Calculated properties

| Crystal | Space group | System | Method | Remark | Result |
|---|---|---|---|---|---|
| MgCd2S3 | P-3m1 | (10-10) surface, 9.8 Å film | DFT (PBEsol) | - | calculated minimum direct energy gap 0.635 eV |
| (11-20)-oriented Mg<sub>2</sub>Zn<sub>3</sub>S<sub>4</sub>Te surface | R3m | 3.9 Å film | r2SCAN meta-GGA | - | surface energy 0.28 J/m2 |
| Sc2SiSe | R-3m | (11-20) surface, 3.8 Å film | r2SCAN meta-GGA | - | conduction band minimum below the vacuum level 3.89 eV |
| Y2Pd6Sb3 | P31m | Ge substituting for Sb, 1 in 9 | r2SCAN meta-GGA | - | lattice parameter along the a axis 7.625 Å; unit-cell edge length c 4.436 Å; mean dopant-site bond length (CN = 5) 2.461 Å; ΔV/V (per-atom volumes) -1.300 % |
| Ge9Si7 | Cm | Al substituting for Ge (site 8 of 9), 1 in 18 | r2SCAN meta-GGA | - | lattice parameter along the a axis 13.07 Å; b 3.919 Å; unit-cell edge length c 13.70 Å; mean dopant-site bond length (CN = 4) 2.463 Å; ΔV/V (per-atom volumes) 0.426 % |
| (110)-oriented SiSn surface | Pnnm | 9.8 Å film, hydrogen-capped | HSEsol | - | conduction band minimum below the vacuum level 3.52 eV |
| (100)-oriented KMoPO<sub>5</sub>Cl surface | P4/nmm | 6.4 Å film | rMS-RPBEl | - | conduction band minimum below the vacuum level 3.38 eV |
| Ca<sub>2</sub>AsH | Cmcm | neutral hydrogen-site vacancy, 32-atom cell, from the pure elements | SCAN+rVV10 | doubtful: it includes the strain energy of another functional's geometry | defect formation energy 1.36 eV |